{"formula": "sodium titanium oxide (Na4Ti5O12)", "sg": "P-3, #147", "xc": "HSE06", "calculated E_g (direct) [eV]": 4.28}